Simulation summary

SG4 run on CdHg2MgTe4 (space group I-4) finished: CBM effective mass = 0.04 mₑ
HSE06 run on monoclinic ordered SrGe2Sb1.5As0.5 (space group Cm, No. 8) finished: CBM effective mass = 0.15 mₑ
r2SCAN run on tetragonal AgBSe2 (space group I-42d, No. 122) finished: CBM effective mass = 0.22 mₑ
LDA run on triclinic ordered CuIn0.5Al0.5Se0.5S1.5 (space group P1, No. 1) finished: CBM effective mass = 0.11 mₑ
r2SCAN run on monoclinic Nb2PbO6 (space group C2/m, No. 12) finished: CBM effective mass = 1.01 mₑ
PBEsol run on orthorhombic ordered Cs0.2Na0.8Cl (space group Immm, No. 71) finished: CBM effective mass = 0.41 mₑ
PBEsol run on AgTl2TaO4 (space group Cm) finished: CBM effective mass = 0.66 mₑ
LDA run on orthorhombic ordered Sc0.5In0.5N (space group Pmn2_1, No. 31) finished: CBM effective mass = 0.35 mₑ
PBEsol run on tetragonal MgBa2Te2F2 (space group P-4m2, No. 115) finished: CBM effective mass = 0.36 mₑ
mTASK run on tetragonal ordered Rb0.5K0.5CdAs (space group P4mm, No. 99) (remark: doubtful) finished: CBM effective mass = 0.24 mₑ
r2SCAN+D3(BJ) run on orthorhombic PdRb2S2 (space group Immm, No. 71) finished: CBM effective mass = 0.85 mₑ
TASK run on orthorhombic ordered HgS0.75Se0.25 (space group Pmn2_1, No. 31) finished: CBM effective mass = 0.05 mₑ